First-principles data

hexagonal 4H-SiC(11-20), initially bare, with H adsorbed at 22.4 per nm², in-plane supercell area: 1.07 nm2 | r2SCAN+rVV10 (remark: a rebuilt layer, which a real surface needn't reach; from a provisional projection) | average ICOHP of the intact Si–C back bonds before surface modification (lifted surface Si bonded to 3 added H) -8.99 eV | avg. intact Si-C back-bond ICOHP (after modification, lifted surface Si bonded to 3 added H) -6.48 eV